Simulation summary

- Si₅C (I-4m2), (100)-oriented surface, 5.4 Å film, hydrogen-capped: GGA-PBE (remark: doubtful: it includes the strain energy of another functional's geometry) surface energy referenced to the bulk and molecular H₂ -0.342 J/m2
- wurtzite SiGe, (11-20)-oriented surface, 9.9 Å film, hydrogen-capped: r²SCAN surface energy referenced to the bulk and molecular H₂ 0.244 J/m2
- alpha-Sn (Fd-3m), (111)-oriented surface, 3.8 Å film, hydrogen-capped: r²SCAN+rVV10 (remark: doubtful: it includes the strain energy of another functional's geometry) surface energy referenced to the bulk and molecular H₂ 0.444 J/m2
- Si₂GeSn (P3m1), (11-20)-oriented surface, 6.2 Å film, hydrogen-capped: PET-OMat-S (machine-learned potential) surface energy referenced to the bulk and molecular H₂ 0.140 J/m2
- SnSi₃ (Pmma), (100)-oriented surface, 7.9 Å film, hydrogen-capped: r²SCAN (remark: doubtful: it includes the strain energy of another functional's geometry) surface energy referenced to the bulk and molecular H₂ 0.098 J/m2
- SnGe₃ (C2/m), (001)-oriented surface, 14.3 Å film, hydrogen-capped: PBE+D3(BJ) (remark: doubtful: it includes the strain energy of another functional's geometry) surface energy referenced to the bulk and molecular H₂ 0.775 J/m2
- diamond-cubic Ge, (111)-oriented surface, 16.3 Å film, hydrogen-capped: PET-OMat-S (machine-learned potential) surface energy referenced to the bulk and molecular H₂ 0.217 J/m2
- Si (Ia-3), (001)-oriented surface, 13.3 Å film, hydrogen-capped: rev-vdW-DF2 (remark: doubtful: it includes the strain energy of another functional's geometry) surface energy referenced to the bulk and molecular H₂ 0.224 J/m2
- SnGe (R-3m), (0001)-oriented surface, 14.4 Å film, hydrogen-capped: r²SCAN (remark: doubtful: it includes the strain energy of another functional's geometry) surface energy referenced to the bulk and molecular H₂ 0.432 J/m2
- 2H-SiC (P6₃mc), (11-20)-oriented surface, 9.3 Å film, hydrogen-capped: GGA-PBEsol (remark: doubtful: it includes the strain energy of another functional's geometry) surface energy referenced to the bulk and molecular H₂ -0.004 J/m2
- SnSi₂Ge₃ (P3m1), (11-20)-oriented surface, 6.1 Å film, hydrogen-capped: GGA-PBE (remark: doubtful: it includes the strain energy of another functional's geometry) surface energy referenced to the bulk and molecular H₂ 0.217 J/m2
- SiSn (F-43m), (110) surface, 10.6 Å film, hydrogen-capped: PET-OMAD-S (machine-learned potential) surface energy referenced to the bulk and molecular H₂ 0.305 J/m2
- SnSi₅ (I-4m2), (100)-oriented surface, 7.9 Å film, hydrogen-capped: rSCAN (remark: doubtful: it includes the strain energy of another functional's geometry) surface energy referenced to the bulk and molecular H₂ 0.126 J/m2
- GeSi₃ (R3m), (11-20)-oriented surface, 3.9 Å film, hydrogen-capped: BLYP (remark: doubtful: it includes the strain energy of another functional's geometry) surface energy referenced to the bulk and molecular H₂ -0.035 J/m2
- GeSi5 (Imm2), (100) surface, 5.8 Å film, hydrogen-capped: PET-OMAD-S (machine-learned potential) surface energy referenced to the bulk and molecular H₂ 0.166 J/m2
- Si₃Ge₂Sn (P3m1), (11-20)-oriented surface, 6.0 Å film, hydrogen-capped: LDA (remark: doubtful: it includes the strain energy of another functional's geometry) surface energy referenced to the bulk and molecular H₂ 0.033 J/m2
- SnGeSi (P3m1), (11-20)-oriented surface, 6.2 Å film, hydrogen-capped: GGA-PBE (remark: doubtful: it includes the strain energy of another functional's geometry) surface energy referenced to the bulk and molecular H₂ 0.150 J/m2
- Si₃GeSn₂ (I-4m2), (100)-oriented surface, 8.3 Å film, hydrogen-capped: PET-MAD-S 1.6 (machine-learned potential) surface energy referenced to the bulk and molecular H₂ 0.337 J/m2
- Sn₂SiGe₃ (P3m1), (11-20)-oriented surface, 4.2 Å film, hydrogen-capped: PBE+D3 (remark: doubtful: it includes the strain energy of another functional's geometry) surface energy referenced to the bulk and molecular H₂ 0.372 J/m2
- GeSi₂ (P3m1), (11-20)-oriented surface, 5.8 Å film, hydrogen-capped: GGA-PBEsol surface energy referenced to the bulk and molecular H₂ 0.217 J/m2
- Ge4Si (C2/m), (100) surface, 17.4 Å film, hydrogen-capped: GGA-PBE surface energy referenced to the bulk and molecular H₂ 0.425 J/m2
- SnGeSi4 (Cm), (010) surface, 8.0 Å film, hydrogen-capped: WC (remark: doubtful: it includes the strain energy of another functional's geometry) surface energy referenced to the bulk and molecular H₂ 0.139 J/m2
- Ge₃Si (R3m), (11-20)-oriented surface, 6.0 Å film, hydrogen-capped: LDA (remark: doubtful: it includes the strain energy of another functional's geometry) surface energy referenced to the bulk and molecular H₂ 0.225 J/m2
- SnSi2 (Imm2), (010) surface, 18.4 Å film, hydrogen-capped: BLYP surface energy referenced to the bulk and molecular H₂ 0.116 J/m2